Simulation summary

With r2SCAN shifted to the HSE06 gap, we obtain for SrCdZnO3 (space group P21/m) a long-wavelength index of refraction of 2.02, a high-frequency dielectric constant of 4.09, a refractive index at 589 nm of 2.10, a double refraction at long wavelengths of 0.023, an optical birefringence at 589 nm of 0.023 and a direct optical absorption onset E_onset at 1 μm⁻¹ of 2.99 eV.

With r2SCAN shifted to the HSE06 gap, we obtain for CuSnIrS4 (space group Imma) a long-wavelength index of refraction of 3.09, a high-frequency dielectric constant of 9.54, a refractive index at 589 nm of 3.64, a double refraction at long wavelengths of 0.129, an optical birefringence at 589 nm of 0.131 and a direct optical absorption onset E_onset at 1 μm⁻¹ of 1.91 eV.

With r2SCAN+rVV10 shifted to the HSE06 gap, we obtain for AuRb2H (space group Cmcm) a long-wavelength index of refraction of 2.34, a high-frequency dielectric constant of 5.47, a refractive index at 589 nm of 2.51, a double refraction at long wavelengths of 0.588, an optical birefringence at 589 nm of 0.341 and a direct optical absorption onset E_onset at 1 μm⁻¹ of 1.53 eV.

Calculations on BaMgNiF6 (space group P-31c) with r2SCAN+U shifted to the HSE06 gap yield a long-wavelength index of refraction of 1.45, a high-frequency dielectric constant of 2.11, a refractive index at 589 nm of 1.46, a double refraction at long wavelengths of 0.003, an optical birefringence at 589 nm of 0.003 and an Abbe's number of 88.

Calculations on CrMnTl2Br6 (space group I4/m) with r2SCAN+U+rVV10 shifted to the HSE06 gap yield a long-wavelength index of refraction of 2.05, a high-frequency dielectric constant of 4.21, a refractive index at 589 nm of 2.12, a double refraction at long wavelengths of 0.022, an optical birefringence at 589 nm of 0.033 and an Abbe's number of 22.

With r2SCAN shifted to the HSE06 gap, we obtain for Ho2O2S (space group P-3m1) a long-wavelength index of refraction of 2.16, a high-frequency dielectric constant of 4.66, a refractive index at 589 nm of 2.21, a double refraction at long wavelengths of 0.002, an optical birefringence at 589 nm of 0.000 and an Abbe's number of 31.

With r2SCAN shifted to the HSE06 gap, we obtain for KGdP2O7·2H2O (space group P21/c) a long-wavelength index of refraction of 1.55, a high-frequency dielectric constant of 2.40, a refractive index at 589 nm of 1.56, a double refraction at long wavelengths of 0.016, an optical birefringence at 589 nm of 0.016 and an Abbe's number of 81.

Calculations on MnCd4Te4Se (space group I-4) with r2SCAN+rVV10 shifted to the HSE06 gap yield a long-wavelength index of refraction of 2.62, a high-frequency dielectric constant of 6.84, a refractive index at 589 nm of 2.98, a double refraction at long wavelengths of 0.006, an optical birefringence at 589 nm of 0.022 and a direct optical absorption onset E_onset at 1 μm⁻¹ of 1.88 eV.

With r2SCAN shifted to the HSE06 gap, we obtain for ordered Zr0.5Ti0.5O2 (space group C2/m) a long-wavelength index of refraction of 2.07, a high-frequency dielectric constant of 4.29, a refractive index at 589 nm of 2.13, a double refraction at long wavelengths of 0.088, an optical birefringence at 589 nm of 0.098 and an Abbe's number of 27. As measured, Zr0.5Ti0.5O2 (Pbcn) has a refractive index of 2.2 (film, at 500 nm).

Calculations on RuNaKCl6 (space group P-31c) with r2SCAN+rVV10 shifted to the HSE06 gap yield a long-wavelength index of refraction of 1.87, a high-frequency dielectric constant of 3.50, a refractive index at 589 nm of 1.76, a double refraction at long wavelengths of 0.043, an optical birefringence at 589 nm of 0.379 and a direct optical absorption onset E_onset at 1 μm⁻¹ of 1.88 eV.

With r2SCAN shifted to the HSE06 gap, we obtain for ScLiSi2O6 clinopyroxene (space group C2/c) a long-wavelength index of refraction of 1.67, a high-frequency dielectric constant of 2.80, a refractive index at 589 nm of 1.69, a double refraction at long wavelengths of 0.011, an optical birefringence at 589 nm of 0.013 and an Abbe's number of 65. Experiment gives it a refractive index of 1.71 (spodumene type, at 589 nm, middle principal value).

Calculations on shimazakiite-4O (Ca2B2O5) with r2SCAN shifted to the HSE06 gap yield a long-wavelength index of refraction of 1.64, a high-frequency dielectric constant of 2.70, a refractive index at 589 nm of 1.66, a double refraction at long wavelengths of 0.051, an optical birefringence at 589 nm of 0.053 and an Abbe's number of 66.

Calculations on Cu2Cs2Si8O19 (space group P21/m) with r2SCAN shifted to the HSE06 gap yield a long-wavelength index of refraction of 1.51, a high-frequency dielectric constant of 2.28, a refractive index at 589 nm of 1.52, a double refraction at long wavelengths of 0.047, an optical birefringence at 589 nm of 0.052 and an Abbe's number of 65.

With r2SCAN+rVV10 shifted to the HSE06 gap, we obtain for TbKSiS4 (space group P21) a long-wavelength index of refraction of 2.16, a high-frequency dielectric constant of 4.66, a refractive index at 589 nm of 2.24, a double refraction at long wavelengths of 0.081, an optical birefringence at 589 nm of 0.096 and an Abbe's number of 21.

Calculations on KPuVCl6 (space group P-31c) with r2SCAN+U+rVV10 shifted to the HSE06 gap yield a long-wavelength index of refraction of 1.71, a high-frequency dielectric constant of 2.93, a refractive index at 589 nm of 1.75, a double refraction at long wavelengths of 0.067, an optical birefringence at 589 nm of 0.100 and an Abbe's number of 14.

With r2SCAN+rVV10 shifted to the HSE06 gap, we obtain for PbKP (space group P63mc) a long-wavelength index of refraction of 3.08, a high-frequency dielectric constant of 9.48, a refractive index at 589 nm of 3.81, a double refraction at long wavelengths of 0.408, an optical birefringence at 589 nm of 1.260 and a direct optical absorption onset E_onset at 1 μm⁻¹ of 1.06 eV.

With r2SCAN+rVV10 shifted to the HSE06 gap, we obtain for NH4BeF3 (space group P21/c) a long-wavelength index of refraction of 1.36, a high-frequency dielectric constant of 1.84, a refractive index at 589 nm of 1.36, a double refraction at long wavelengths of 0.010, an optical birefringence at 589 nm of 0.010 and an Abbe's number of 120. In experiments on NH4BeF3 (phase not stated), the refractive index is 1.34 (at 589 nm).

With r2SCAN shifted to the HSE06 gap, we obtain for Zn4RhY (space group F-43m) a long-wavelength index of refraction of 4.96, a high-frequency dielectric constant of 24.6, a refractive index at 589 nm of 5.72, a direct optical absorption onset E_onset at 1 μm⁻¹ of 1.13 eV, a computed optical absorption onset relative to Eg of 0.65 eV and a direct optical absorption onset E_onset at 10 μm⁻¹ of 1.33 eV.

Calculations on KMnP (space group P4/nmm) with r2SCAN shifted to the HSE06 gap yield a long-wavelength index of refraction of 2.65, a high-frequency dielectric constant of 7.00, a refractive index at 589 nm of 3.24, a double refraction at long wavelengths of 0.255, an optical birefringence at 589 nm of 0.616 and a direct optical absorption onset E_onset at 1 μm⁻¹ of 2.08 eV.

Calculations on TiAc2N3H (space group Immm) with r2SCAN shifted to the HSE06 gap yield a long-wavelength index of refraction of 3.09, a high-frequency dielectric constant of 9.56, a refractive index at 589 nm of 3.61, a double refraction at long wavelengths of 0.515, an optical birefringence at 589 nm of 0.932 and a direct optical absorption onset E_onset at 1 μm⁻¹ of 0.87 eV.

With r2SCAN+rVV10 shifted to the HSE06 gap, we obtain for USb2S6 (space group C2/m) a long-wavelength index of refraction of 3.25, a high-frequency dielectric constant of 10.5, a refractive index at 589 nm of 3.44, a double refraction at long wavelengths of 0.691, an optical birefringence at 589 nm of 1.526 and a direct optical absorption onset E_onset at 1 μm⁻¹ of 1.42 eV.

With r2SCAN+rVV10 shifted to the HSE06 gap, we obtain for NaAgTiCl6 (space group P312) a long-wavelength index of refraction of 2.02, a high-frequency dielectric constant of 4.10, a refractive index at 589 nm of 2.30, a double refraction at long wavelengths of 0.086, an optical birefringence at 589 nm of 0.231 and a direct optical absorption onset E_onset at 1 μm⁻¹ of 2.40 eV.

With r2SCAN+U shifted to the HSE06 gap, we obtain for CoTa2O6 (space group P321) a long-wavelength index of refraction of 2.24, a high-frequency dielectric constant of 5.03, a refractive index at 589 nm of 2.32, a double refraction at long wavelengths of 0.074, an optical birefringence at 589 nm of 0.092 and an Abbe's number of 23.

With r2SCAN shifted to the HSE06 gap with spin–orbit coupling, we obtain for Sn2BiNaBr8 (space group P2/m) a long-wavelength index of refraction of 2.33, a high-frequency dielectric constant of 5.44, a refractive index at 589 nm of 2.92, a double refraction at long wavelengths of 0.086, an optical birefringence at 589 nm of 0.557 and a direct optical absorption onset E_onset at 1 μm⁻¹ of 1.98 eV.